With r²SCAN+rVV10, we obtain for cubic cesium antimonide (Fm-3m, cubic) a ρ_calc of 4.61 g/cm³, a formation energy with respect to competing phases of -56 meV per atom and a cohesive energy (E_coh) of 1.86 eV atom⁻¹. As measured, it has a density of 4.4 g/cm³ (cubic).
With r²SCAN+U, we obtain for CoAsO4 (I-4, tetragonal) a ρ_calc of 3.31 g/cm³ and a formation energy with respect to competing phases of 106 meV per atom.
With r²SCAN, we obtain for Ti3P (Pnma, orthorhombic) a ρ_calc of 4.68 g/cm³, a cohesive energy (E_coh) of 5.25 eV atom⁻¹ and a Fermi-level density of states of 0.969 per eV per atom. As measured, Ti3P (P42/n) has a density of 4.624 g/cm³ (X-ray).
Calculations on titanium orthosilicate (TiSiO4) (I-4, tetragonal) with r²SCAN yield a ρ_calc of 1.94 g/cm³, a formation energy with respect to competing phases of 85 meV per atom and a cohesive energy (E_coh) of 6.54 eV atom⁻¹.